First-principles data

| Formula | Case | Functional | Remark | ¹⁷O quadrupolar coupling constant C_Q [MHz] |
|---|---|---|---|---|
| amorphous In-Ga-Zn-O (In:Ga:Zn = 2:1:1) | O atom (bonded to 3 In; to 4 In without the defect; 2.98 Å from the defect) at an O vacancy (charge +2; the missing O was bonded to 3 In and 1 Zn; nearest metals Zn at 2.1 Å, In at 2.2 Å, In at 2.8 Å, In at 2.9 Å and Ga at 3.1 Å) | HSE06 on r2SCAN geometries | such values missed their lab check; a learned potential made the glass; includes a lasting rearrangement of the glass | 5.95 |